ZrNbW in Imma, no. 74
functional: r2SCAN meta-GGA
cell volume per atom: 19 Å3/atom

Hf2Zr2O in P-3m1, no. 164
functional: SevenNet-l3i5 (machine-learned potential)
remark: without LO-TO splitting
highest-frequency Γ mode without LO–TO splitting: 608 1/cm